Simulation summary

Crystal; Symmetry; Case; Functional; Computed band gap [eV]
Ga4TeS3; No. 8; isolated sheet, 1L nanosheet; HISS+SOC; 2.6